compound; space group; theory; calculated electronic band gap [eV]
ZrTiMoPd; #99; PBEsol; 0.00